First-principles data

HSE gives Bi on Ge's site next to S on Ge's site in diamond-cubic Ge (Fd-3m) (at the measured lattice, charge 0, spin 1/2, about Cs symmetry, nucleus: Ge with 4 Ge at 2.45 Å, 6.22 Å from the atom with the most spin) (remark: this charge is never the stable one; sensitive to the k-mesh; the isotropic part lacks core polarization) an isotropic ⁷³Ge hyperfine constant of -8.49 MHz and a ⁷³Ge anisotropic hf coupling A_aniso (A∥ = A_iso + 2A_aniso) of -0.32 MHz.
HSE predicts that Nᵢ-Mn_{Ga} in gallium nitride (charge 0, spin 5/2, about C1 symmetry, nucleus: Ga with 4 N at 1.91 to 1.98 Å, 3.36 Å from the atom with the most spin) (remark: a state with opposed spins is lower; not HSE06's ground state; the isotropic part lacks core polarization) has an isotropic hf interaction constant a of ⁶⁹Ga of 30.2 MHz and a Ga-69 dipolar hyperfine constant A_dip (A∥ = A_iso + 2A_dip) of 4.17 MHz.
r²SCAN predicts that interstitial Ge in a-C:H (36 at.% H) (charge state 0, averaged over cells) (remark: the glass is a bond-switching model) has a Bader charge of Ge in the initial-state minimum before the hop of 0.68 e, a total magnetic moment in the initial state of migration of 0.0 Bohr magnetons, a distance between Ge and the closest neighboring atom in the initial configuration for migration of 1.81 Å and a host strain energy at the start of the migration path of 2.37 eV.
DD-r²SCAN predicts that La on Hf's site next to Zr on Hf's site in monoclinic HfO2 (P21/c) (net spin 1 μB at charge 0 and 0 μB at charge -1) (remark: such values missed their lab check) has a vertical PL energy, conduction band electron captured by the defect at q = 0 of 3.75 eV.
r²SCAN gives In on Ti's site in rhombohedral BaTiO3 (R3m) a nearest-neighbour distance d_NN of In (neighbour: O), charge +1 of 2.10 Å, an In displacement from the ideal lattice site, charge state +1 of 0.12 Å, a nearest-neighbour distance d_NN of In (neighbour: O), charge -1 of 2.13 Å and an In displacement from the ideal lattice site, charge state -1 of 0.14 Å.
rev-vdW-DF2 gives the band of the rock of SH2 bonded to Zn (mixed with the wag of SH2 bonded to Zn; the higher in wavenumber of 2 such; one mode per cell) at the reacting site after the step S-H* + MoO2Cl2 → S-MoO2Cl* + HCl on (110) face of zinc-blende ZnS covered with one H₂S per outermost zinc atom, with one in three molecules dissociated into SH and H (simulation cell of 1.2 nm²) (remark: not checked against measurements; the product may have lower forms) an infrared band strength per cell for out-of-plane polarisation of 0.2 km/mol.
GGA-PBEsol gives perovskite SrZrO₃ with 2 Bi substituting for Sr and 1 Sr vacancy per 8 formula units (min-energy config. found, stress = 0, SG Pm, axes a_pc ≤ b_pc ≤ c_pc) (remark: not checked against measurements) a lattice parameter along the a axis of 4.076 Å, a length of lattice vector b of 4.077 Å, a lattice parameter c of 4.102 Å, a V_cell/Z of 68.16 Å3, a ⟨B–X–B⟩ angle (B = octahedral cation, X = bridging anion) of 154.0 deg and a maximum lattice angle deviation from 90° of 0.3 deg.
ωB97M-V/SMD//B3LYP-D4 gives the first intermediate in the aqueous cleavage of the Si-O bond of Si(CH3)(OH)2-OSiH3 (a cluster model of a low-k organosilicate) by HF (2 further explicit waters, etchant at 1 mol/L, associative path; at this point: adduct) a Wiberg bond order between the central Si and the leaving O of 0.51, a charge of the central Si in Knizia's intrinsic atomic orbital scheme of 1.82 e, a q_IAO(leaving O) of -1.02 e and a Wiberg bond order (WBO) of the new silicon–fluorine bond of 0.46.
DLPNO-CCSD(T)/CBS//B3LYP-D4 plus ωB97M-V/SMD solvation gives the aqueous cleavage of the Si-C bond of Si(OH)3-CH3 (a cluster model of a low-k organosilicate) by water (1 further explicit water, in pure water, direct path with no adduct) (remark: this method missed its lab check; the change with temperature is unreliable) a lg(k/s⁻¹) per bond from Eyring theory in pure H2O at 80 °C of -20.2 and a lg(k/s⁻¹) per bond from Eyring theory in pure H2O at 160 °C of -15.4.
r²SCAN+rVV10 gives the reaction Si* + 4 CH3COOH(g) → Si vacancy holding 4 H + Si(CH3COO)4(g) at a top Si atom (originally bonded to 4 O) on amorphous SiO2 with 1.4 free OH per nm² (1.45 nm² cell) (remark: this method missed its lab check on which materials etch; a state may be metastable; another Si also takes a fifth neighbour, which the equation doesn't show; one patch of a glass that a learned potential made; the site is in a strained three-membered ring; the surface is metastable, as it has a lower form) a ΔE_rxn per atom removed (overall reaction) of -1.83 eV.
r²SCAN predicts that O diffusion along the coincidence interface of Rh(111) with Si-terminated 3C-SiC(111) (matched at 4:3 surface cells, rotated by 30°, SiC strained by 0.7% and 0.7%) (remark: this method missed its lab check; an idealized interface) has an O_i migration barrier, [1̄01] direction of 1.87 eV and an O_i migration barrier, [12̄1] direction of 1.87 eV.
r²SCAN predicts that an extra Be atom in amorphous Ni60Nb40 (relaxed from the largest voids, mean over sites) (remark: a learned potential made the glass) has a magnetic moment of Be at the saddle point of the jump with the lowest migration barrier of 0 Bohr magnetons and a minimum Be–neighbour separation at the saddle point of the most facile hop of 2.06 Å.
ωB97M(2) with measured sublimation enthalpies predicts that the reaction NiCp2(g) + 20 H2O(g) → Ni(s) + 10 CO2(g) + 25 H2(g) (remark: the same calculation in ωB97M-V missed its lab check) has a ΔH_rxn(298 K) of 6.53 eV.
GGA-PBEsol gives the band of the bend of CH bonded to two C (mixed with the C-C stretch of CH bonded to two C; the 4th highest in wavenumber of 9 such; one mode per cell) at the reacting site after the step O-H* + SiPh(OMe)3 → O-SiPh(OMe)2* + MeOH on hydroxylated α-Al₂O₃(0001) surface with 15.3 bridging OH groups per nm² (simulation cell of 1.4 nm²) (remark: such values missed their lab check in r2SCAN+rVV10; the product may have lower forms) a harmonic frequency of 1064 1/cm.
r²SCAN+rVV10 on rev-vdW-DF2 geometries predicts that an ordered monolayer of the phosphonic acid C11H25O4P (R-PO(OH)2 → RPO3H* + ½ H2, R = 11-hydroxyundecyl) on bare Pt(111) (remark: this kind of calculation missed its lab check; at one density or more, includes a rearrangement of the surface) has a surface coverage that minimizes the energy per molecule (out of 3.75, 4.28 and 5) of 5.00 molecules/nm².
rev-vdW-DF2//r²SCAN+rVV10 gives the removal of one surface atom as MoBr4(g) on initially bare Mo(100), after adsorbing 7.6 Br per nm² (0.79 nm² cell) (remark: not checked against measurements; an upper bound; r2SCAN+rVV10's magnetism here may be an artefact) an energy cost of removal at the easiest site found, with any ligands abstracted from the surface of 8.26 eV.
PBEsol ΔSCF on r²SCAN+rVV10 geometries predicts that a surface O atom (bonded to 2 Zr, and to Zr of the adsorbate; 0.4 Å below the adsorbate-free surface's top heavy atom) beside the adsorbed product of the step O-H* + O-Zr(NMe2)3* → (O)2Zr(NMe2)2* + HNMe2 (earlier: Zr(NMe2)4 binds at O-H and loses NMe2 as HNMe2) on hydroxylated monoclinic ZrO2(-111), with 4.5 bridging OH per nm² (coverage 0.75 per nm²) (remark: its lab check passed, but had no case like this; the product may have lower forms) has an O 1s binding energy (referenced to the vacuum level of the adsorbate-free surface, calibrated to one measured line) of 534.39 eV and a binding energy offset of the oxygen 1s photoemission peak from the substrate's own peak of -0.44 eV.
rev-vdW-DF2 gives the band of the C-N stretch of N bonded to C and Mo (mixed with the symmetric Mo-N stretch of N bonded to C and Mo; the highest in wavenumber of 3 such; one mode per cell) at the reacting site after the step Si-H* + Mo(NtBu)2(NMe2)2 → Si-Mo(NtBu)2(NMe2)* + HNMe2 on Si(100)-(2×1), with one H on each dimer atom (1.2 nm² cell) (remark: the product may have lower forms) a bond length averaged over the stretching bonds of 1.451 Å.
HSE06 (relaxed in HSE06) gives H_i defect in amorphous In-Sn-Zn oxide, cation ratio In:Sn:Zn = 3:1:2 (site average) (remark: a learned potential made the glass; not checked against measurements; leaves out levels buried in the valence band, so may be too shallow; some of its traps are shallow in r2SCAN, and may ionise in a larger cell) a filled Kohn-Sham defect level relative to the conduction band minimum, charge -1, as a hydroxyl beside two trapped electrons of -0.83 eV.
RPBE gives Ni replacing Ti at the (113) twin boundary in C54-phase TiSi₂ (solute coverage of one atom per 0.72 nm², a < b < c setting) (remark: not checked against measurements; the fracture surfaces are metastable) a Rice-Wang change in cleavage work per impurity atom (negative when embrittling), impurity at its minimum-energy site on either cleaved surface of -0.54 eV.
r²SCAN gives Mg_{Ga}-Hf_{Ga} in β-gallium oxide (#12) (net charge 0, at the Ga lattice position having 6 O atoms 1.94 to 2.07 Å away) (remark: such values missed their lab check, which had only other elements) a Ga 2p binding energy shift relative to defect-free bulk in the initial-state approximation (single atom 2.8 Å from the defect centre) of 0.01 eV, a Ga 2p binding energy shift relative to defect-free bulk in the initial-state approximation (single atom 4.0 Å from the defect centre) of -0.15 eV, a Ga 2p binding energy shift relative to defect-free bulk in the initial-state approximation (single atom 4.2 Å from the defect centre) of -0.20 eV, a Ga 2p binding energy shift relative to defect-free bulk in the initial-state approximation (single atom 4.5 Å from the defect centre) of -0.26 eV and a Ga 2p binding energy shift relative to defect-free bulk in the initial-state approximation (single atom 4.7 Å from the defect centre) of 0.18 eV.
DD-r²SCAN predicts that V_{Al}-Zn_{Al} in aluminum nitride (total magnetization (μB): 2 for q = -2, 1 for q = -3, metastable minimum for q = -3) (remark: the pair isn't bound at some charges) has a (2-/3-) triple acceptor level above the valence band of 3.53 eV and a (2-/3-) triple acceptor level below the conduction band of 3.12 eV.
r²SCAN+rVV10 predicts that (0001)-oriented wurtzite Al₀.₆₇Sc₀.₃₃N between short-circuited titanium-terminated TiN(111) electrodes (8 cation planes thick, ordered alloy with zigzag chains of the rarer cation, rock-salt TiN strained to fit the film, single domain, with Si in place of all the outermost cations at its top interface, polarized away from the top interface, at the interface that the polarization points toward) (remark: not checked against measurements; the electrode is strained by up to 5.6%; an interface reacted) has an interplanar distance from the film's interfacial cation layer to the nearest electrode plane of 2.60 Å, an out-of-plane buckling of the electrode's atomic layer adjacent to the film of 0.21 Å, an areal charge density σ of the nearer electrode half from Bader analysis of 0.05 e/nm², a Bader atomic charge averaged over the film's outermost N atoms of -2.23 e and a max. height of film N above the film's terminating cation layer of -0.54 Å.
RPBE//r²SCAN+rVV10 predicts that the etch step ClF3(g) → ClF (near the surface, with no covalent bond to it) + 2 F (each on 1 Si) (ClF3 breaking its Cl-F bond) on bare 4H polytype SiC(112̄0) (cell area 1.07 nm²) (remark: not checked against measurements; its electronic state is in doubt) has a reaction energy with the separated reactants as the zero of energy of -6.31 eV.